Calculated properties

formula, symmetry, case, method, result, experiment
(10-10) NiAs-type SnPt surface, -, -, DFT-PBEsol, work function 4.4 eV, -
HgW2Se2S2, P-3m1, carriers: both, hybrid DFT (HSE06), "electron mass in HSE06, in the lightest direction 0.07 mₑ; assured density-of-states mass of the electrons in HSE06 1.07 mₑ; complexity factor of the electrons in HSE06 31.0; assured complexity factor of the electrons in HSE06 31.0; least vertical distance from the electrons' band to the next, near its edge, in HSE06 1.28 eV; least vertical distance from the electrons' band to the next, near its edge, in HSE06, up to 5 eV 1.28 eV", -
BTe, C2/m, -, HSE06+D3, net moment 0.0 μB per atom, -
SnCs2SeS2, C2/m, -, r2SCAN+rVV10, mean surface energy of the equilibrium shape 0.22 J/m²; share of the equilibrium shape on its main form of face 36 %; flatness of the equilibrium shape 1.26; elongation of the equilibrium shape 1.28; sphericity of the equilibrium shape 0.88; formation energy of a 5 nm particle -1.069 eV per atom, -
PbAl3Au2, P-3m1, -, DFT-PBEsol, shear modulus 25 GPa; Young's modulus 67 GPa, -
Ac5BaSb2Te4, P4/mmm, -, r2SCAN+rVV10, net moment 0.0 μB per atom, -
(100) FeTcTi2 surface, P4/mmm, -, DFT (r2SCAN), surface energy 2.5 J/m², -
Sc4TeSe4, I4/m, -, DFT (r2SCAN), density 4.93 g/cm³; energy above competing phases 31 meV/atom; cohesive energy 4.98 eV/atom; states at Fermi level 0.41 per eV per atom, -
(102) PtNi3Ge4 surface, Pm, spin polarisation off, DFT (r2SCAN), surface energy 1.4 J/m², -
(21-32) Pd5Ba surface, P6/mmm, -, DFT (r2SCAN), surface energy 1.3 J/m², -
cubic perovskite rubidium magnesium trifluoride, -, -, DFT (r2SCAN), calculated band gap 8.3 eV, -
Rh2Ni, Immm, -, DFT (r2SCAN), density 11.40 g/cm³; energy above competing phases 42 meV/atom; cohesive energy 5.11 eV/atom; states at Fermi level 1.39 per eV per atom, -
(001) Pd6B surface, C2, slab: large, DFT (r2SCAN), adsorption energy of H by r2SCAN -0.81 eV; adsorption energy of O by r2SCAN 0.80 eV; adsorption energy of H less that of O by r2SCAN -1.61 eV, -
Al4La3SrO12, Im-3m, V_O[0] center, DFT (r2SCAN), change of the net moment by a vacancy 0.00 μB, -
Ta4Cu3O12, C2/m, -, r2SCAN+U, calculated band gap 0.3 eV, -
Na2Nb3O6, P63/mcm, "(0001) surface, slab: large", DFT (r2SCAN), adsorption energy of CO by r2SCAN -0.41 eV, -
AuKO, I4/mmm, -, DFT (r2SCAN), shear modulus 16 GPa; Young's modulus 41 GPa, -
YTi2O4, Cmcm, -, DFT (r2SCAN), volume 11 Å³ per atom, -
yttrium tungstate, P213, Cu_i center, "r2SCAN, against HSE06's band edges", "defect's donor level, below the conduction-band bottom 1.20 eV; defect's acceptor level, above the valence-band top 5.25 eV; defect's deepest level, from the nearer band edge 1.48 eV", -
L12 Ir3Zr, -, -, DFT (r2SCAN), net moment 0.0 μB per atom, -
Mg8Nb7O24(PO4), P1, -, r2SCANh, energy of formation -2.9 eV per atom, -
(211) perovskite strontium metagermanate surface, -, -, DFT (r2SCAN), surface energy 1.0 J/m², -
(11-1) Ta2Sc6C7 surface, C2/m, -, DFT (r2SCAN), surface energy 1.4 J/m², -
As2Se3, P-1, -, hybrid DFT (HSE06), calculated least direct gap 2.25 eV; calculated band gap with spin-orbit coupling 1.92 eV, "As2Se3 (amorphous): optical gap = 1.76 eV (298 K, Tauc gap); As2Se3 (phase not stated): smallest direct gap = 2.0 eV (single crystal, 300 K, optical absorption)"